DFT results

With r2SCAN, we obtain for a (001)-oriented TiFeP surface (Pnma, no. 62) (top layer Fe, then P) a work function φ of 4.15 eV.